Simulation summary

Crystal	Space group	System	Theory	Remark	Result
Ge5 Pb3 Se2 Te6	#8	-1% [100] uniaxial strain	HSE06	-	calculated direct band gap 0.770 eV
Gd1 La6 Se8	#225	-1.2% equibiaxial strain in (001)	HSE06	doubtful	spin polarization near E<sub>F</sub> 7.98 %
Co1 Ni9 Pd2	#123	-	MS-B86bl	-	electronic DOS in a window of about ±0.4 eV centered on the Fermi energy 1.089 states/eV per atom; spin polarization near E<sub>F</sub> -70.52 %; largest single-site spin moment (m<sub>max</sub>) 1.968 μ_B
In4 Mn1 Rh2	#123	-	PBEsol	-	calculated E<sub>gap</sub> 0.00 eV